With HSE06 on r²SCAN geometries, we obtain for an O atom (bonded to 4 Zn; 3.08 Å from the defect) at an O vacancy (charge 0; the missing O was bonded to 1 In and 3 Zn; nearest metals Zn at 1.7 Å, In at 1.8 Å, Zn at 2.1 Å, Zn at 2.2 Å and Zn at 3.2 Å) in a-In-Zn-O (cation ratio In:Zn = 1:5) (remark: such values missed their lab check; a learned potential made the glass; includes a lasting rearrangement of the glass) a ¹⁷O quadrupolar coupling constant C_Q of -2.37 MHz. Calculations on the reaction HF(g) → HF(surface, split or whole) on 3.1 HF nm⁻² adsorbed on fluorinated anatase TiO2(001) bearing 4.7 terminal F nm⁻² (1.28 nm^2 surface supercell) with r²SCAN+rVV10 (remark: not checked against measurements; a rebuilt layer, which a real surface needn't reach) yield a mean ΔE_rxn from zero up to this coverage of -1.35 eV and an interval-averaged reaction energy (coverage from 1.6/nm² to the current coverage) of -1.35 eV. With RPBE//r²SCAN+rVV10, we obtain for the reaction HCl(g) → HCl(surface, split or whole) on GaN(0001), with OH on three in four of the top Ga atoms and H2O on the rest, after adsorbing 1.9 HCl per nm² (1.05 nm² cell) (remark: not checked against measurements; a rebuilt layer, which a real surface needn't reach; the polar slab has an unscreened field; the starting surface has a lower form) a mean ΔE_rxn from zero up to this coverage of -1.57 eV and an interval-averaged reaction energy (coverage from 1.0/nm² to the current coverage) of -2.26 eV. With CCSD(T)//ωB97X-D3(BJ), we obtain for the gas-phase dissociative electron attachment e⁻ + SiCpCl3 → SiCpCl2⁻ + Cl (remark: not checked against measurements) a thermochemical threshold at 0 K of 2.13 eV. With ωB97M-V/SMD//B3LYP-D4, we obtain for water-induced Si–Si bond scission in the SiH2(SiH3)-SiH3 cluster model of silicon in aqueous solution (in neat water with 2 additional explicit waters, direct route without adduct formation) (remark: this method missed its lab check) a ΔG‡ at 25 °C (maximum rise in G from the reactants or any prior minimum) of 151.3 kJ mol⁻¹ and a log10 of the Eyring rate constant per bond (s⁻¹) in pure water at 25 °C of -13.7. Calculations on interstitial H in amorphous In-Sn-Zn oxide (In:Sn:Zn = 4:1:1) (mean over samples) with HSE06 (relaxed in HSE06) + transition-state theory with r²SCAN prefactors (remark: a learned potential made the glass; the activation energy is too high, to judge by measurements on In-Ga-Zn oxides) yield a log₁₀ D_q (cm² s⁻¹), q = +1, at 100 °C of -17.5, a log₁₀ D_q (cm² s⁻¹), q = +1, at 200 °C of -14.0, a log₁₀ D_q (cm² s⁻¹), q = +1, at 300 °C of -11.8 and a log₁₀ D_q (cm² s⁻¹), q = +1, at 400 °C of -10.2. Calculations on V_Ga near the interface of SiO2 on the polar faces of GaN (in GaN, 0.6 Å from interface 1 (GaN (0001), Ga face, against SiO2), 3 N + 1 O neighbours) with HISS (remark: one site in one model; includes a wider rearrangement of the stack; the same calculation in HSE06 missed its lab check) yield a thermodynamic charge-state transition energy (+1/-2) from the valence band top of GaN of 3.08 eV. With PBEsol on HSE06 geometries, we obtain for the Ga_Al–N_O complex in corundum (alumina) (charge +2, spin 1/2, about C1 symmetry, nucleus: O with 4 Al at 1.84 to 2.01 Å, 2.41 Å from the atom with the most spin) an isotropic ¹⁷O HFCC of -9.32 MHz, an axial component of the ¹⁷O hyperfine tensor, (A∥ − A_iso)/2 of -16.8 MHz, a ¹⁷O C_Q of 1.90 MHz and a Voronoi spin population of the atom of 0.100 electrons. With DFT (r2SCAN), we obtain for the arsenic vacancy near the interface between HfO2 and In-terminated InAs(001) (interface 1 (HfO2 on the upper cation-terminated (001) face of InAs), 8.1 Å into InAs, bonded to 4 In) (remark: one site in one model; includes a wider rearrangement of the stack; not converged with the cell's size; the same calculation in HSE06 missed its lab check) an effective electron correlation energy, U_eff, of the defect in charge state -2 of -0.14 eV and an effective electron correlation energy, U_eff, of the defect in charge state -3 of 0.69 eV. Calculations on rock-salt BaO with 1 Ca for Ba in 16 formula units (stress-free, space group R3m, pseudocubic axes a ≤ b ≤ c, single domain at 0 K and fixed strain) with DFT-PBEsol (remark: not checked against measurements; seems to include a switch that may be irreversible; the cell is polar, so this may be a frozen ferroelectric's response) yield a differential permittivity along c averaged over fields from −1 to +1 MV/cm of 114, a P(1 MV/cm) − P(0) along c in the stiffer sense of 4.64 μC/cm2, an energy storage density at 1 MV/cm in the stiffer direction along the c axis of 2.20 J/cm³, an electric polarisation induced by a 1 MV/cm field in the more polarisable sense of the c axis of 15.34 μC/cm2 and a W_st at 1 MV/cm (field along the softer of ±c) of 2.17 J/cm³. With r²SCAN+rVV10, we obtain for the Pt(111)/Pca2_1-Hf0.5Zr0.5O2(111)/Pt(111) junction in short circuit (6 cation planes thick, ordered alloy, fcc Pt strained to fit the film, abrupt single-domain model, polarization counted from cubic fluorite, with W in place of all the outermost cations and 1 O added for each outermost cation at its top interface, polarized away from the top interface) (remark: not checked against measurements; the film became distorted at an interface) an average out-of-plane polar off-centering of cations relative to anions in the bulk of 0.17 Å. With PBEsol on r²SCAN geometries, we obtain for Pt migration by the vacancy mechanism in RuSi (Pm-3m) (on Ru's site, paired with a vacancy of Ru) (remark: not checked against measurements; an upper bound; activation energies built on it missed their lab check) a migration energy for three-dimensional diffusion of 4.01 eV and a maximum saddle-point energy of the dopant-moving jumps, with the lowest dopant–vacancy pair as zero of 2.95 eV. Calculations on rutile-phase GeO2 (space group P42/mnm) with 6.25% of the Ge atoms replaced by Mo (2.2×10²¹ cm⁻³) (periodic neutral impurities, r2SCAN lattice of the undoped host, spin-orbit coupling neglected) with LAK on r²SCAN geometries (remark: not checked against measurements) yield a computed Ē(second-lowest majority-spin Mo d gap level) − E_VBM of 1.97 eV, a computed bottom of the second-lowest majority-spin Mo d level in the gap (above the valence band edge) of 1.90 eV, a computed top of the second-lowest majority-spin Mo d level in the gap (above the valence band edge) of 2.04 eV, an occupation of the second-lowest Mo d gap level in the majority-spin channel of 100 % and a share on Mo of the second-lowest majority-spin Mo d level in the gap of 70 %. With r²SCAN + transition-state theory with a kT/h prefactor, we obtain for an O vacancy near the interface of GeO2 on Ge(001) (2.1 Å into the amorphous GeO2 from interface 1, total charge 0, reaction: Ge-Ge + HF → Ge-F + H-Ge) (remark: one path at one site in one model; the reactants have a lower arrangement; not checked against measurements) a log10(k_forward [s⁻¹]), ZPE included, at 125 °C of -10.6 and a log10(k_forward [s⁻¹]), ZPE included, at 400 °C of -0.7. Calculations on a Ga atom (bonded to 5 O; to 4 O without the defect; 2.52 Å from the defect) at interstitial H (charge -1; as a hydroxyl; nearest metals Ga at 2.3 Å, Ga at 2.5 Å, Ga at 2.5 Å, Zn at 3.0 Å and Zn at 3.5 Å) in amorphous Ga-Zn oxide (Ga:Zn = 1:2) with DFT (r2SCAN) (remark: not checked against measurements; a learned potential made the glass; metals trap two of the electrons, and in HSE06 such forms are almost never as stable as charge +1; without the cell's charged background, about 0.2 eV higher per unit of positive charge; with the core hole its sign may differ) yield a Ga 1s binding energy shift without final-state effects, relative to the Ga average in the defect-free film of 0.04 eV and an initial-state chemical shift of the Ga 1s XPS binding energy from the same atom's defect-free value of -0.23 eV. With r²SCAN with semicore states, we obtain for an In atom (bonded to 5 O at 2.06 to 2.37 Å) in amorphous multicomponent oxide with In, Ga and Zn cations in a mole ratio of 2:1:3 (pristine, quenched model 3) (remark: such values missed their lab check, which had only other elements; a learned potential made the glass) a ¹¹⁵In NQCC (C_Q) of 216 MHz. With r²SCAN on r²SCAN+rVV10 geometries, we obtain for intact adsorbed Si2H6 on adsorbate-free W (110) facet (adsorbate coverage of 0.88 per nm²) (remark: partly dissociated, with a bond stretched by over 18%; at best metastable, as a reacted form is lower) a work function (WF) of the surface with the adsorbed species of 4.56 eV. With TASK on r²SCAN+rVV10 geometries, we obtain for a (001)-oriented SrNbO3/P4mm-PbTiO3/SrNbO3 heterostructure with NbO2-terminated electrodes under short-circuit boundary conditions (17 cation planes thick, ending in PbO, cubic perovskite SrNbO3 strained to fit the film, started as one domain, polarity named as it started) (remark: not checked against measurements; the film split into two opposed domains, so its polarization and field are only means; the relaxation didn't fully converge; sensitive to the k-mesh; sensitive to spin; carriers spilled into the film in r2SCAN+rVV10, so barriers and fields reflect a pinned band edge, not the interface; rough, as the potential in the film isn't linear) an internal electric field along the film normal (positive along the polarization) of -0.7 MV/cm. With r²SCAN on HSE06 geometries, we obtain for Tc_In in bixbyite indium oxide (charge +1, spin 3/2, on the In site with 6 O at a mean 2.18 Å, about S6 symmetry, nucleus: Tc with 6 O at 2.04 Å, part of the defect and with the most spin) (remark: not checked against measurements) a C_Q(⁹⁹Tc) of -17.2 MHz. Calculations on the band of the antisymmetric Si-O stretch of O bonded to two Si (one mode per cell) at the reacting site before the step O-SiMe3* + MoO2Cl2 → O-MoO2Cl* + SiMe3Cl (earlier: SiMe3(NMe2) binds at O-H and loses NMe2 as HNMe2) on OH-terminated α-cristobalite SiO2(101) with 4.9 single Si-OH groups per nm² (supercell cross-section 1.6 nm²) with DFT-PBEsol (remark: not checked against measurements; rough, from few k-points) yield an IR intensity per cell summed over both in-plane directions of 12 km/mol. With RPBE on r²SCAN geometries, we obtain for vacancy-mediated Ru diffusion in NbSi2 (niobium disilicide) (P6222) (on the Nb sublattice, in a pair with one Nb vacancy) (remark: the same calculation in r2SCAN missed its lab check; an upper bound) an E_a for diffusion at constant c_v of 4.54 eV. With DFT (r2SCAN), we obtain for C_S in tungstenite (tungsten disulfide) (P63/mmc) (2H polytype, at the measured lattice, charge -1, C3v symmetry, local vibrational mode: the highest of 2, 2-fold degenerate) a proportion of the vibrational mode's kinetic energy localised on the carbon of the defect of 0.96. With DFT (r2SCAN), we obtain for a freestanding 0.44-nm-diameter nanowire oriented along the [110] direction of RhSi (rhodium silicide) (P213) (modeled as a periodic Rh4Si4 cell of 8 atoms) (remark: partly reconstructed from the ideal cut; magnetic here, unlike the bulk, perhaps spuriously; another spin state competes; another spin state is nearly tied, and may conduct very differently) a DOS at E_F of 0.554 states/(eV atom). Calculations on an O vacancy in amorphous In-Mg-Zn oxide (In:Mg:Zn = 3:1:2) (mean over sites, Fermi level at the conduction band minimum, against ½O2) with DFT (r2SCAN) (remark: a learned potential made the glass; not checked against measurements; some of its traps are shallow in r2SCAN, and may ionise in a larger cell) yield a formation energy in charge state 0 of 3.44 eV.